Computed values

single gas-phase pair of neutral V and Cr atoms, ΔE = E_pair − ΣE_atom, lowest electronic state identified | scalar-relativistic MP2 (remark: not checked against measurements) | two-body interaction energy at 0.25 Å separation: 6380.2 eV | two-body interaction energy at 0.3 Å separation: 4087.0 eV | two-body interaction energy at 0.35 Å separation: 2733.5 eV | two-body interaction energy at 0.4 Å separation: 1910.4 eV | two-body interaction energy at 0.45 Å separation: 1389.3 eV | two-body interaction energy at 0.5 Å separation: 1028.9 eV
an isolated pair of neutral Co and Os atoms, lowest electronic state found, relative to the separate atoms | scalar-relativistic CCSD(T) (remark: not checked against measurements; lacks spin-orbit coupling, which matters here) | two-body interaction energy at 1 Å separation: 137.4 eV | two-body interaction energy at 1.1 Å separation: 80.98 eV | two-body interaction energy at 1.2 Å separation: 47.36 eV | two-body interaction energy at 1.3 Å separation: 27.39 eV | two-body interaction energy at 1.4 Å separation: 15.66 eV | two-body interaction energy at 1.5 Å separation: 8.867 eV
single gas-phase pair of neutral Os and Au atoms, ΔE = E_pair − ΣE_atom, lowest electronic state identified | scalar-relativistic Hartree-Fock (remark: not checked against measurements) | two-body interaction energy at 0.45 Å separation: 7878.3 eV | two-body interaction energy at 0.5 Å separation: 5487.8 eV | two-body interaction energy at 0.6 Å separation: 2811.6 eV | two-body interaction energy at 0.7 Å separation: 1557.2 eV | two-body interaction energy at 0.8 Å separation: 899.7 eV | two-body interaction energy at 0.9 Å separation: 535.3 eV
an isolated pair of neutral Nb and Pd atoms, lowest electronic state found, relative to the separate atoms | scalar-relativistic MP2 (remark: not checked against measurements) | two-body interaction energy at 0.45 Å separation: 3743.6 eV | two-body interaction energy at 0.5 Å separation: 2726.0 eV | two-body interaction energy at 0.7 Å separation: 923.4 eV | two-body interaction energy at 0.8 Å separation: 541.8 eV | two-body interaction energy at 0.9 Å separation: 318.5 eV | two-body interaction energy at 1 Å separation: 191.0 eV
an isolated pair of neutral Ne and Ge atoms, lowest electronic state found, relative to the separate atoms | scalar-relativistic CCSD(T) (remark: not checked against measurements) | two-body interaction energy at 1.8 Å separation: 1.655 eV | two-body interaction energy at 2 Å separation: 0.797 eV | two-body interaction energy at 2.2 Å separation: 0.376 eV | two-body interaction energy at 2.4 Å separation: 0.168 eV | two-body interaction energy at 2.6 Å separation: 0.068 eV
single gas-phase pair of neutral K and Lu atoms, ΔE = E_pair − ΣE_atom, lowest electronic state identified | scalar-relativistic PBE0 (remark: not checked against measurements) | two-body interaction energy at 2.2 Å separation: 2.501 eV | two-body interaction energy at 2.4 Å separation: 1.387 eV | two-body interaction energy at 2.6 Å separation: 0.732 eV | two-body interaction energy at 2.8 Å separation: 0.345 eV | two-body interaction energy at 3 Å separation: 0.139 eV | two-body interaction energy at 3.25 Å separation: -0.061 eV
single gas-phase pair of neutral Mo and Lu atoms, ΔE = E_pair − ΣE_atom, lowest electronic state identified | scalar-relativistic Hartree-Fock (remark: not checked against measurements) | two-body interaction energy at 1.4 Å separation: 36.22 eV | two-body interaction energy at 1.5 Å separation: 23.99 eV | two-body interaction energy at 1.6 Å separation: 15.90 eV | two-body interaction energy at 1.8 Å separation: 7.458 eV | two-body interaction energy at 2 Å separation: 4.212 eV | two-body interaction energy at 2.2 Å separation: 2.302 eV
single gas-phase pair of neutral Ni and Tl atoms, ΔE = E_pair − ΣE_atom, lowest electronic state identified | scalar-relativistic r2SCAN (remark: not checked against measurements) | two-body interaction energy at 0.35 Å separation: 7992.8 eV | two-body interaction energy at 0.4 Å separation: 5457.4 eV | two-body interaction energy at 0.45 Å separation: 3856.1 eV | two-body interaction energy at 0.5 Å separation: 2780.3 eV | two-body interaction energy at 0.6 Å separation: 1472.1 eV | two-body interaction energy at 0.7 Å separation: 815.1 eV
single gas-phase pair of neutral O and Hf atoms, ΔE = E_pair − ΣE_atom, lowest electronic state identified | scalar-relativistic MP2 (remark: not checked against measurements) | two-body interaction energy at 0.5 Å separation: 840.0 eV | two-body interaction energy at 0.6 Å separation: 456.8 eV | two-body interaction energy at 0.7 Å separation: 251.6 eV
single gas-phase pair of neutral F and Re atoms, ΔE = E_pair − ΣE_atom, lowest electronic state identified | scalar-relativistic ωB97M-V (remark: not checked against measurements; lacks spin-orbit coupling, which matters here) | two-body interaction energy at 1.4 Å separation: 3.159 eV | two-body interaction energy at 1.5 Å separation: -0.645 eV | two-body interaction energy at 1.6 Å separation: -2.746 eV
single gas-phase pair of neutral Cl and K atoms, ΔE = E_pair − ΣE_atom, lowest electronic state identified | scalar-relativistic LDA (remark: not checked against measurements) | two-body interaction energy at 1 Å separation: 83.80 eV | two-body interaction energy at 1.1 Å separation: 54.19 eV | two-body interaction energy at 1.2 Å separation: 36.43 eV | two-body interaction energy at 1.3 Å separation: 25.90 eV | two-body interaction energy at 1.4 Å separation: 18.15 eV | two-body interaction energy at 1.5 Å separation: 11.92 eV
an isolated pair of neutral Al and Cs atoms, lowest electronic state found, relative to the separate atoms | scalar-relativistic ωB97M-V (remark: not checked against measurements) | two-body interaction energy at 0.6 Å separation: 794.7 eV | two-body interaction energy at 0.7 Å separation: 488.1 eV | two-body interaction energy at 0.8 Å separation: 306.4 eV | two-body interaction energy at 0.9 Å separation: 201.5 eV | two-body interaction energy at 1 Å separation: 139.1 eV | two-body interaction energy at 1.1 Å separation: 99.04 eV
single gas-phase pair of neutral Na and P atoms, ΔE = E_pair − ΣE_atom, lowest electronic state identified | scalar-relativistic r2SCAN (remark: not checked against measurements) | two-body interaction energy at 2.4 Å separation: -1.195 eV
an isolated pair of neutral Cl and I atoms, lowest electronic state found, relative to the separate atoms | scalar-relativistic r2SCAN (remark: not checked against measurements) | two-body interaction energy at 1.2 Å separation: 75.37 eV | two-body interaction energy at 1.3 Å separation: 49.65 eV | two-body interaction energy at 1.4 Å separation: 31.80 eV | two-body interaction energy at 1.5 Å separation: 19.65 eV | two-body interaction energy at 1.6 Å separation: 11.49 eV | two-body interaction energy at 1.8 Å separation: 2.556 eV
single gas-phase pair of neutral Li and Si atoms, ΔE = E_pair − ΣE_atom, lowest electronic state identified | scalar-relativistic ωB97M-V (remark: not checked against measurements) | two-body interaction energy at 2 Å separation: -1.274 eV
single gas-phase pair of neutral C and Xe atoms, ΔE = E_pair − ΣE_atom, lowest electronic state identified | scalar-relativistic ωB97M-V (remark: not checked against measurements) | two-body interaction energy at 0.15 Å separation: 10570.6 eV | two-body interaction energy at 0.2 Å separation: 6126.4 eV | two-body interaction energy at 0.25 Å separation: 3800.2 eV | two-body interaction energy at 0.3 Å separation: 2506.3 eV | two-body interaction energy at 0.35 Å separation: 1749.6 eV | two-body interaction energy at 0.4 Å separation: 1272.1 eV